Relaxed structures from a DFT study of B on Al's site next to S on N's site in AlN (P63mc)

They can include metastable forms, forms that only their symmetry keeps from distorting, and reference structures, such as a clean host or a free molecule. Many lattices were held, and may come from another functional. Learned potentials proposed many of the starting structures, and made any amorphous part.

A supercell with the defect (35 Al, 1 B, 35 N and 1 S atoms, charge -1), relaxed in r2SCAN:
72
Lattice="-7.7678 -2.6908 -4.9789 7.7678 2.6908 -4.9789 4.6607 -8.0725 4.9789" pbc="T T T"
N 1.541 -0.883 -8.127
N -1.527 -0.833 -7.979
Al 0 -1.788 -7.456
N 4.657 -4.557 -5.562
N -1.537 -4.504 -5.592
N -3.133 -1.775 -5.596
N -0.062 -1.793 -5.552
N 1.537 -4.581 -5.549
S 3.211 -1.759 -5.54
N 4.656 0.78 -5.545
Al 1.548 -6.375 -4.959
Al 4.653 -6.349 -4.973
Al -3.07 -3.572 -5.043
Al 0.004 -3.608 -4.988
Al -1.609 -0.879 -4.982
Al 3.088 -3.83 -4.89
Al 1.366 -0.8 -4.927
Al 6.26 1.583 -4.899
B 5.446 -0.448 -4.692
N -3.093 -3.582 -3.172
N 4.761 -0.843 -3.193
N -1.561 -6.272 -3.067
N 1.538 -6.275 -3.058
N 4.661 -6.27 -3.075
N 7.771 -6.288 -3.07
N -0.02 -3.59 -3.092
N 6.214 -3.581 -3.076
N -1.573 -0.916 -3.087
N 1.546 -0.866 -3.083
N 3.093 -3.626 -3.031
N 7.841 -0.899 -2.994
Al -4.657 -4.493 -2.754
Al 3.161 -1.762 -2.615
Al -3.112 -7.18 -2.486
Al -0.011 -7.174 -2.477
Al 6.209 -7.179 -2.5
Al 3.101 -7.141 -2.461
Al -1.592 -4.464 -2.453
Al 4.677 -4.487 -2.474
Al 7.762 -4.496 -2.479
Al -3.112 -1.842 -2.451
Al 0.003 -1.792 -2.508
Al 6.253 -1.772 -2.509
Al 9.353 -1.818 -2.475
Al 4.693 0.918 -2.515
Al 1.5 -4.481 -2.44
N 3.155 -1.778 -0.658
N 0.113 -1.734 -0.676
N -1.531 -9.841 -0.598
N -0.035 -7.144 -0.577
N 3.071 -7.139 -0.56
N 6.151 -7.145 -0.599
N 10.874 -4.573 -0.555
N 4.656 -4.476 -0.589
N 7.753 -4.544 -0.58
N -1.646 -4.432 -0.566
N 1.482 -4.449 -0.559
Al 3.075 -3.59 -0.069
Al 1.595 -0.871 -0.079
Al -0.004 -8.943 0.006
Al 7.781 -6.361 -0.004
Al -1.61 -6.228 0
Al 1.511 -6.236 0.024
Al 4.621 -6.247 0.019
Al 6.217 -3.597 0.006
Al -0.151 -3.446 0.082
N 3.118 -3.621 1.834
N 1.554 -6.3 1.923
N 4.648 -6.287 1.915
N 7.771 -6.278 1.896
Al 3.098 -7.217 2.528
Al 6.219 -7.156 2.498

A supercell with the defect (35 Al, 1 B, 35 N and 1 S atoms, charge -1), relaxed in HSE06:
72
Lattice="-7.7678 -2.6908 -4.9789 7.7678 2.6908 -4.9789 4.6607 -8.0725 4.9789" pbc="T T T"
N 1.541 -0.883 -8.127
N -1.527 -0.83 -7.978
Al 0 -1.789 -7.458
N 4.656 -4.557 -5.561
N -1.538 -4.503 -5.594
N -3.133 -1.776 -5.598
N -0.062 -1.793 -5.553
N 1.537 -4.581 -5.549
S 3.22 -1.754 -5.536
N 4.658 0.77 -5.54
Al 1.548 -6.376 -4.959
Al 4.653 -6.349 -4.974
Al -3.07 -3.572 -5.044
Al 0.003 -3.609 -4.988
Al -1.609 -0.879 -4.982
Al 3.088 -3.83 -4.89
Al 1.366 -0.8 -4.928
Al 6.26 1.58 -4.897
B 5.436 -0.453 -4.695
N -3.093 -3.582 -3.173
N 4.764 -0.841 -3.205
N -1.561 -6.271 -3.064
N 1.538 -6.273 -3.058
N 4.662 -6.269 -3.074
N 7.773 -6.289 -3.068
N -0.022 -3.591 -3.092
N 6.214 -3.58 -3.076
N -1.574 -0.917 -3.086
N 1.546 -0.866 -3.083
N 3.094 -3.625 -3.031
N 7.843 -0.9 -2.993
Al -4.658 -4.493 -2.754
Al 3.163 -1.761 -2.619
Al -3.112 -7.18 -2.485
Al -0.011 -7.174 -2.477
Al 6.209 -7.18 -2.5
Al 3.101 -7.14 -2.46
Al -1.594 -4.463 -2.45
Al 4.677 -4.487 -2.473
Al 7.762 -4.496 -2.479
Al 0.003 -1.793 -2.508
Al 6.253 -1.77 -2.512
Al 9.354 -1.818 -2.475
Al 4.695 0.918 -2.518
Al 1.5 -4.48 -2.439
Al -3.112 -1.844 -2.449
N 3.157 -1.778 -0.66
N 0.113 -1.734 -0.676
N -1.531 -9.84 -0.597
N -0.036 -7.143 -0.576
N 3.071 -7.139 -0.558
N 6.15 -7.145 -0.599
N 10.873 -4.574 -0.555
N 4.657 -4.476 -0.588
N 7.753 -4.546 -0.578
N -1.653 -4.425 -0.561
N 1.481 -4.449 -0.559
Al 3.075 -3.589 -0.071
Al 1.596 -0.871 -0.081
Al -0.004 -8.943 0.006
Al 7.782 -6.364 -0.004
Al -1.612 -6.225 0
Al 1.51 -6.235 0.024
Al 4.621 -6.246 0.019
Al 6.218 -3.596 0.007
Al -0.154 -3.445 0.083
N 3.118 -3.62 1.834
N 1.554 -6.3 1.924
N 4.648 -6.287 1.916
N 7.771 -6.277 1.896
Al 3.098 -7.218 2.528
Al 6.219 -7.156 2.498

A supercell with the defect (35 Al, 1 B, 35 N and 1 S atoms, charge -1), relaxed in PBEsol:
72
Lattice="-7.7678 -2.6908 -4.9789 7.7678 2.6908 -4.9789 4.6607 -8.0725 4.9789" pbc="T T T"
N 1.54 -0.884 -8.126
N -1.527 -0.829 -7.978
Al -0.001 -1.79 -7.46
N 4.656 -4.558 -5.56
N -1.538 -4.505 -5.596
N -3.135 -1.776 -5.6
N -0.062 -1.797 -5.555
N 1.536 -4.582 -5.549
S 3.247 -1.739 -5.523
N 4.663 0.757 -5.533
Al 1.549 -6.377 -4.959
Al 4.652 -6.35 -4.973
Al -3.069 -3.572 -5.044
Al 0.003 -3.61 -4.99
Al -1.609 -0.879 -4.984
Al 3.086 -3.825 -4.89
Al 1.37 -0.805 -4.933
Al 6.261 1.59 -4.898
B 5.422 -0.461 -4.695
N -3.093 -3.582 -3.172
N 4.766 -0.839 -3.219
N -1.558 -6.269 -3.064
N 1.538 -6.273 -3.057
N 4.662 -6.27 -3.074
N 7.774 -6.288 -3.068
N -0.024 -3.592 -3.093
N 6.213 -3.579 -3.077
N -1.576 -0.918 -3.087
N 1.545 -0.867 -3.084
N 3.091 -3.626 -3.027
N 7.843 -0.902 -2.995
Al -4.658 -4.493 -2.745
Al 3.163 -1.76 -2.626
Al -3.111 -7.177 -2.483
Al -0.01 -7.175 -2.477
Al 6.21 -7.18 -2.5
Al 3.102 -7.137 -2.457
Al 4.677 -4.486 -2.474
Al 7.761 -4.496 -2.479
Al 0.001 -1.794 -2.512
Al 6.253 -1.771 -2.514
Al 9.356 -1.82 -2.474
Al 4.694 0.917 -2.52
Al -1.595 -4.463 -2.448
Al 1.498 -4.481 -2.44
Al -3.113 -1.845 -2.446
N 3.158 -1.777 -0.666
N 0.111 -1.736 -0.675
N -1.531 -9.84 -0.596
N -0.039 -7.139 -0.576
N 3.069 -7.138 -0.556
N 6.149 -7.144 -0.6
N 7.754 -4.55 -0.578
N 10.873 -4.58 -0.554
N 4.657 -4.475 -0.587
N -1.661 -4.414 -0.554
N 1.476 -4.446 -0.556
Al 3.076 -3.586 -0.072
Al 1.599 -0.872 -0.081
Al -0.004 -8.94 0.006
Al 7.783 -6.369 -0.007
Al -1.615 -6.222 -0.002
Al 1.509 -6.234 0.026
Al 4.62 -6.246 0.022
Al 6.219 -3.597 0.007
Al -0.144 -3.449 0.082
N 3.118 -3.621 1.835
N 1.554 -6.301 1.925
N 4.647 -6.286 1.919
N 7.771 -6.279 1.895
Al 3.098 -7.219 2.527
Al 6.218 -7.157 2.497

A supercell with the defect (35 Al, 1 B, 35 N and 1 S atoms, charge -1), relaxed in RPBE:
72
Lattice="-7.7678 -2.6908 -4.9789 7.7678 2.6908 -4.9789 4.6607 -8.0725 4.9789" pbc="T T T"
N 1.54 -0.884 -8.125
N -1.527 -0.827 -7.977
Al -0.001 -1.79 -7.461
N 4.657 -4.558 -5.56
N -1.538 -4.505 -5.595
N -3.134 -1.775 -5.6
N -0.062 -1.797 -5.555
N 1.536 -4.582 -5.549
S 3.239 -1.745 -5.527
N 4.657 0.763 -5.538
Al 1.549 -6.377 -4.959
Al 4.651 -6.351 -4.973
Al -3.069 -3.572 -5.045
Al 0.004 -3.61 -4.991
Al -1.609 -0.878 -4.985
Al 3.086 -3.826 -4.89
Al 1.37 -0.804 -4.933
Al 6.261 1.586 -4.898
B 5.431 -0.457 -4.691
N -3.092 -3.582 -3.173
N 4.759 -0.843 -3.21
N -1.559 -6.27 -3.064
N 1.537 -6.272 -3.057
N 4.662 -6.269 -3.074
N 7.774 -6.288 -3.068
N -0.024 -3.592 -3.094
N 6.214 -3.579 -3.077
N -1.576 -0.918 -3.087
N 1.546 -0.867 -3.084
N 3.091 -3.625 -3.026
N 7.845 -0.902 -2.993
Al -4.657 -4.493 -2.746
Al 3.161 -1.761 -2.623
Al -3.111 -7.178 -2.484
Al -0.01 -7.175 -2.477
Al 6.21 -7.18 -2.5
Al 3.102 -7.135 -2.458
Al 4.677 -4.486 -2.474
Al 7.762 -4.495 -2.479
Al 0.002 -1.793 -2.513
Al 6.253 -1.77 -2.514
Al 9.358 -1.82 -2.474
Al 4.694 0.917 -2.52
Al -1.594 -4.464 -2.45
Al 1.497 -4.48 -2.439
Al -3.113 -1.844 -2.448
N 3.158 -1.778 -0.665
N 0.113 -1.734 -0.677
N -1.531 -9.839 -0.596
N -0.038 -7.14 -0.575
N 3.069 -7.137 -0.556
N 6.15 -7.143 -0.6
N 10.872 -4.582 -0.553
N 4.657 -4.475 -0.587
N 7.753 -4.548 -0.578
N -1.659 -4.423 -0.559
N 1.474 -4.446 -0.555
Al 3.074 -3.587 -0.072
Al 1.6 -0.871 -0.08
Al -0.003 -8.94 0.006
Al 7.782 -6.366 -0.007
Al -1.614 -6.225 -0.002
Al 1.509 -6.234 0.026
Al 4.62 -6.246 0.022
Al 6.218 -3.597 0.007
Al -0.148 -3.447 0.083
N 3.119 -3.621 1.835
N 1.555 -6.301 1.925
N 4.647 -6.287 1.919
N 7.771 -6.278 1.895
Al 3.099 -7.219 2.528
Al 6.219 -7.156 2.497
